According to HSE06+MBD-FI (on r2SCAN+U+rVV10's structures), TaCo2SbO6 [P-3, no. 147] (scheme: MBD-FI, parts: layers) has an E_exf (HSE06+MBD-FI) of 13.7 meV/Å².
According to HSE06+MBD-FI (on r2SCAN+rVV10's structures), Si4B2O11 [C2/m] (scheme: MBD-FI, parts: layers) has an E_exf (HSE06+MBD-FI) of 5.0 meV/Å².